DFT results

We ran DFT-r2SCAN on the Sb-doped (10-12)[1-210] symmetric tilt GB in hcp Ru (solute at its minimum-energy site, area per solute 0.69 nm²) and found that its solute-to-nearest-Ru distance for the Sb solute is 2.63 Å, its net Bader charge of the Sb solute is 0.39 e and its Sb solute Voronoi volume is 15.9 Å³.